ωB97M-V//ωB97X-D3(BJ) predicts that gaseous PMe2(NHtBu) (name: (tert-butylamino)dimethylphosphine) has a cation relaxation energy (E_relaxed − E_neutral geometry) of -1.22 eV. ωB97M-V//ωB97X-D3(BJ) gives gaseous TiCpMe (name: (cyclopentadienyl)(methyl)titanium) a cation relaxation energy (E_relaxed − E_neutral geometry) of -0.13 eV. ωB97M-V//ωB97X-D3(BJ) gives gaseous Ir(Me-amd)2 (name: bis(N,N'-dimethylacetamidinato)iridium) (remark: a ground state's spin is unsure) a cation relaxation energy (E_relaxed − E_neutral geometry) of -0.19 eV. ωB97M-V//ωB97X-D3(BJ) gives gaseous InH3(PMe3) (name: trihydrido(trimethylphosphine)indium) an energy of the optimised cation (weakly bound fragments) relative to the cation at the neutral geometry of -2.47 eV. ωB97M-V//ωB97X-D3(BJ) predicts that gaseous Cu(OH)(Me-amd) (name: (N,N'-dimethylacetamidinato)(hydroxo)copper) (remark: a ground state's spin is unsure) has a cation relaxation energy (E_relaxed − E_neutral geometry) of -0.19 eV. ωB97M-V//ωB97X-D3(BJ) gives gaseous TiCl4(AsH3) (name: (arsine)tetrachlorotitanium) a cation relaxation energy (E_relaxed − E_neutral geometry) of -0.79 eV and an anion relaxation energy (E_relaxed − E_neutral geometry) of -0.51 eV. ωB97M-V//ωB97X-D3(BJ) gives gaseous GeCl2(NEtMe) (name: dichloro(ethylmethylamido)germanium) (remark: spin-contaminated; the ion is at best metastable) a cation relaxation energy (E_relaxed − E_neutral geometry) of -0.94 eV. ωB97M-V//ωB97X-D3(BJ) gives gaseous PdCp(NH2) (name: amido(cyclopentadienyl)palladium) a cation relaxation energy (E_relaxed − E_neutral geometry) of -0.43 eV and a ΔE for anion relaxation from the neutral geometry to a rearranged structure of -0.56 eV. ωB97M-V//ωB97X-D3(BJ) gives gaseous Mo(acac) (name: (acetylacetonato)molybdenum) (remark: a ground state's spin is unsure) a cation relaxation energy (E_relaxed − E_neutral geometry) of -0.41 eV. ωB97M-V//ωB97X-D3(BJ) gives gaseous Mo(CO)4(NMe3) (name: tetracarbonyl(trimethylamine)molybdenum) an energy change of the cation on relaxation from the neutral geometry (with rearrangement) of -0.40 eV and an anion relaxation energy (E_relaxed − E_neutral geometry) of -0.23 eV. ωB97M-V//ωB97X-D3(BJ) gives gaseous SiHF3 (name: trifluorosilane) a cation relaxation energy (E_relaxed − E_neutral geometry) of -1.31 eV. ωB97M-V//ωB97X-D3(BJ) gives gaseous SiMe3(NHtBu) (name: (tert-butylamino)trimethylsilane) a cation relaxation energy (E_relaxed − E_neutral geometry) of -0.44 eV. ωB97M-V//ωB97X-D3(BJ) gives gaseous V(NMe2)4 (name: tetrakis(dimethylamido)vanadium) a cation relaxation energy (E_relaxed − E_neutral geometry) of -0.86 eV. ωB97M-V//ωB97X-D3(BJ) gives gaseous InEt2Cl (name: chlorodiethylindium) a cation relaxation energy (E_relaxed − E_neutral geometry) of -0.78 eV. ωB97M-V//ωB97X-D3(BJ) gives gaseous C6H5F (name: fluorobenzene) a cation relaxation energy (E_relaxed − E_neutral geometry) of -0.23 eV. ωB97M-V//ωB97X-D3(BJ) gives gaseous W(OMe)2 (name: dimethoxotungsten) (remark: a ground state's spin is unsure) a cation relaxation energy (E_relaxed − E_neutral geometry) of -0.06 eV. ωB97M-V//ωB97X-D3(BJ) predicts that gaseous B(OEt)2 (name: diethoxoboron) has a cation relaxation energy (E_relaxed − E_neutral geometry) of -2.10 eV and an anion relaxation energy (E_relaxed − E_neutral geometry) of -0.50 eV. ωB97M-V//ωB97X-D3(BJ) gives gaseous Ir(hfac)(cod) (name: (1,5-cyclooctadiene)(hexafluoroacetylacetonato)iridium) a cation relaxation energy (E_relaxed − E_neutral geometry) of -0.16 eV and an anion relaxation energy (E_relaxed − E_neutral geometry) of -0.37 eV. ωB97M-V//ωB97X-D3(BJ) predicts that gaseous V(OH)3 (name: trihydroxovanadium) has a cation relaxation energy (E_relaxed − E_neutral geometry) of -0.88 eV and an anion relaxation energy (E_relaxed − E_neutral geometry) of -0.64 eV. ωB97M-V//ωB97X-D3(BJ) predicts that gaseous ScI2(OH) (name: hydroxodiiodoscandium) has an energy change of the cation on relaxation from the neutral geometry (with rearrangement) of -0.69 eV and an anion relaxation energy (E_relaxed − E_neutral geometry) of -0.29 eV. ωB97M-V//ωB97X-D3(BJ) predicts that gaseous TaO2Br (name: bromodioxotantalum) has a cation relaxation energy (E_relaxed − E_neutral geometry) of -0.31 eV and an anion relaxation energy (E_relaxed − E_neutral geometry) of -0.16 eV. ωB97M-V//ωB97X-D3(BJ) predicts that gaseous Pt(CO)4 (name: tetracarbonylplatinum) has a cation relaxation energy (E_relaxed − E_neutral geometry) of -1.05 eV. ωB97M-V//ωB97X-D3(BJ) predicts that gaseous CdMe (name: methylcadmium) has a cation relaxation energy (E_relaxed − E_neutral geometry) of -0.07 eV and an anion relaxation energy (E_relaxed − E_neutral geometry) of -0.05 eV. ωB97M-V//ωB97X-D3(BJ) gives gaseous ICN (name: cyanogen iodide) a cation relaxation energy (E_relaxed − E_neutral geometry) of -0.03 eV and an anion relaxation energy (E_relaxed − E_neutral geometry) of -1.53 eV.